Simulation summary

1. third transition state in the aqueous oxidation of the Si-P bond of Si(OH)3-PH2 (a cluster model of phosphorus-doped silicon) by peracetic acid, 3 further explicit waters, etchant at 1 mol/L, multistep oxidation; at this point: Si-P breaks and 4 H transfers: B3LYP-D4/C-PCM interatomic distance r(Si-P) for the bond to the departing group 2.460 angstrom, modulus of the imaginary frequency ωi 697 cm⁻¹